When MgAl2Se4 (R-3m) is calculated with DFT-r2SCAN, the high-frequency dielectric constant ε∞ is 5.25.
When Ca2SnGeTe4 (Cm) is calculated with DFT-r2SCAN, the high-frequency dielectric constant ε∞ is 14.03, the frequency of the lowest Γ-point optical mode is 34 cm-1 and the maximum zone-center phonon frequency with LO-TO splitting is 187 cm-1.
We ran DFT-r2SCAN on CsNaHfO3 (cesium sodium hafnium oxide) (I4mm, No. 107) and found that its high-frequency dielectric constant ε∞ is 3.43, its frequency of the lowest Γ-point optical mode is 87 cm-1, its maximum zone-center phonon frequency with LO-TO splitting is 756 cm-1, its mean wavenumber of the polar vibrational modes is 187 cm-1 and its ionic contribution to the static dielectric constant is 6.8.
We ran DFT-r2SCAN on CaZnSi2O6 clinopyroxene and found that its high-frequency dielectric constant ε∞ is 3.07.
When F6 K1 O5 Ta3 (P-62m, No. 189) is calculated with DFT-r2SCAN, the high-frequency dielectric constant ε∞ is 2.97, the frequency of the lowest Γ-point optical mode is 53 cm-1, the maximum zone-center phonon frequency with LO-TO splitting is 906 cm-1 and the mean wavenumber of the polar vibrational modes is 112 cm-1.
We ran DFT-r2SCAN on Cs1 N2 O6 Tl1 (R3m, No. 160) and found that its high-frequency dielectric constant ε∞ is 2.55, its frequency of the lowest Γ-point optical mode is 39 cm-1 and its maximum zone-center phonon frequency with LO-TO splitting is 1428 cm-1.
When Na2PtS2 (sodium platinum sulfide) (Immm, No. 71) is calculated with DFT-r2SCAN, the high-frequency dielectric constant ε∞ is 5.85.
We ran DFT-r2SCAN on wurtzite LiF (P63mc) and found that its high-frequency dielectric constant ε∞ is 1.83, its frequency of the lowest Γ-point optical mode is 152 cm-1, its maximum zone-center phonon frequency with LO-TO splitting is 691 cm-1 and its mean wavenumber of the polar vibrational modes is 445 cm-1. Measurements on LiF (cubic, Fm-3m) find an electronic permittivity of 1.9.
When RbNaMg2F6 (rubidium sodium magnesium fluoride) (I4mm, No. 107) is calculated with DFT-PBEsol, the high-frequency dielectric constant ε∞ is 2.10, the frequency of the lowest Γ-point optical mode is -53 cm-1 and the maximum zone-center phonon frequency with LO-TO splitting is 548 cm-1.
When sodalite-type Li4Al3Si3O12Cl is calculated with DFT-r2SCAN, the high-frequency dielectric constant ε∞ is 2.36, the frequency of the lowest Γ-point optical mode is 104 cm-1, the maximum zone-center phonon frequency with LO-TO splitting is 1052 cm-1 and the mean wavenumber of the polar vibrational modes is 263 cm-1.
When K2SnO3 (potassium metastannate) (Pnma, No. 62) is calculated with DFT-r2SCAN, the high-frequency dielectric constant ε∞ is 2.94, the frequency of the lowest Γ-point optical mode is 57 cm-1 and the maximum zone-center phonon frequency with LO-TO splitting is 713 cm-1.
We ran DFT-r2SCAN on I1 Nb1 O2 (Ama2, No. 40) and found that its high-frequency dielectric constant ε∞ is 6.30.
We ran DFT-r2SCAN on KAl(SO4)2 (potassium aluminium sulfate) (P-3, No. 147) and found that its high-frequency dielectric constant ε∞ is 2.36, its frequency of the lowest Γ-point optical mode is 100 cm-1, its maximum zone-center phonon frequency with LO-TO splitting is 1304 cm-1, its wavenumber of the lowest infrared-active vibration is 100 cm-1 and its zero-frequency birefringence is 0.090.
We ran DFT-r2SCAN on NaTaO3 (sodium tantalum oxide) (R3c, No. 161) and found that its high-frequency dielectric constant ε∞ is 4.61, its minimum optical vibrational frequency is 77 cm-1, its maximum zone-center phonon frequency with LO-TO splitting is 953 cm-1 and its frequency of Na vibrating in phase with its periodic images is 180 cm-1.
We ran DFT-r2SCAN on TlPt2Se3 (R-3m) and found that its high-frequency dielectric constant ε∞ is 13.77.
We ran DFT-r2SCAN on Li2MgF4 (Cmmm) and found that its high-frequency dielectric constant ε∞ is 1.89, its minimum optical vibrational frequency is 66 cm-1, its maximum zone-center phonon frequency with LO-TO splitting is 635 cm-1, its total hyperbolic bandwidth is 335 cm-1 and its wavenumber of the lowest infrared-active vibration is 66 cm-1.
We ran DFT-r2SCAN on KAlSi2O6 (P1) and found that its high-frequency dielectric constant ε∞ is 2.23, its minimum optical vibrational frequency is 52 cm-1, its maximum zone-center phonon frequency with LO-TO splitting is 1175 cm-1 and its dielectric factor 1/ε∞ − 1/ε0 in the Fröhlich coupling is 0.259. Measurements on KAlSi2O6 (leucite, I41/a) find an electronic permittivity of 2.27 (above 10^12 Hz).
When KH2PO4 (Fdd2) is calculated with DFT-r2SCAN, the high-frequency dielectric constant ε∞ is 2.24, the frequency of the lowest Γ-point optical mode is 95 cm-1, the maximum zone-center phonon frequency with LO-TO splitting is 2645 cm-1 and the mean wavenumber of the polar vibrational modes is 175 cm-1. In experiments on KH2PO4 (I-42d), the electronic permittivity is 2.28 (single crystal, at 500 nm, in the basal plane, square of index near 500 nm, not long-wavelength limit).
When B2 O6 Si1 Zn1 (R-3, No. 148) is calculated with DFT-HSE06, the high-frequency dielectric constant ε∞ is 3.19, the frequency of the lowest Γ-point optical mode is 176 cm-1 and the maximum zone-center phonon frequency with LO-TO splitting is 1469 cm-1.
We ran DFT-r2SCAN on KPbLaCl6 (P-6) and found that its high-frequency dielectric constant ε∞ is 3.84.
We ran DFT-r2SCAN on Ag5Au3S4 (silver gold sulfide) (R-3m, No. 166) and found that its high-frequency dielectric constant ε∞ is 9.13, its frequency of the lowest Γ-point optical mode is 12 cm-1 and its maximum zone-center phonon frequency with LO-TO splitting is 368 cm-1.
We ran DFT-PBEsol on Bi2HgSe2Cl4 (Pnnm) and found that its high-frequency dielectric constant ε∞ is 6.98, its frequency of the lowest Γ-point optical mode is 24 cm-1, its maximum zone-center phonon frequency with LO-TO splitting is 247 cm-1 and its mean wavenumber of the polar vibrational modes is 50 cm-1.
When Sc2(CN2)3 (scandium carbodiimide) (C2/m, No. 12) is calculated with DFT-r2SCAN, the high-frequency dielectric constant ε∞ is 4.29, the frequency of the lowest Γ-point optical mode is 142 cm-1 and the maximum zone-center phonon frequency with LO-TO splitting is 2268 cm-1.
When KHfF5 (potassium hafnium fluoride) (Cmcm, No. 63) is calculated with DFT-r2SCAN, the high-frequency dielectric constant ε∞ is 1.99, the frequency of the lowest Γ-point optical mode is 33 cm-1 and the maximum zone-center phonon frequency with LO-TO splitting is 606 cm-1.
When C1 O4 V1 (Cmm2, No. 35) is calculated with DFT-r2SCAN, the high-frequency dielectric constant ε∞ is 4.36.
We ran DFT-r2SCAN on PbBiScSe4 (lead bismuth scandium selenide) (P2/m, No. 10) and found that its high-frequency dielectric constant ε∞ is 13.91.
When Li2AuAlAs2 (Ibam) is calculated with DFT-r2SCAN, the high-frequency dielectric constant ε∞ is 12.94.
We ran DFT-r2SCAN on Cl3 I1 Pb1 (C2/m, No. 12) and found that its high-frequency dielectric constant ε∞ is 4.35.
When NaBaH3 (R-3c) is calculated with DFT-r2SCAN, the high-frequency dielectric constant ε∞ is 3.89, the frequency of the lowest Γ-point optical mode is 28 cm-1, the maximum zone-center phonon frequency with LO-TO splitting is 1148 cm-1 and the mean wavenumber of the polar vibrational modes is 187 cm-1.
We ran DFT-r2SCAN on Ca2 H3 O6 Sb1 (P63cm, No. 185) and found that its high-frequency dielectric constant ε∞ is 2.91, its frequency of the lowest Γ-point optical mode is 35 cm-1, its maximum zone-center phonon frequency with LO-TO splitting is 2996 cm-1 and its mean wavenumber of the polar vibrational modes is 325 cm-1.
When Na4LiIO6 (C2/m) is calculated with DFT-r2SCAN, the high-frequency dielectric constant ε∞ is 2.76, the minimum optical vibrational frequency is 153 cm-1, the maximum zone-center phonon frequency with LO-TO splitting is 734 cm-1 and the dielectric factor 1/ε∞ − 1/ε0 in the Fröhlich coupling is 0.223.
We ran DFT-r2SCAN on K2PtSe2 (Immm) and found that its high-frequency dielectric constant ε∞ is 5.56.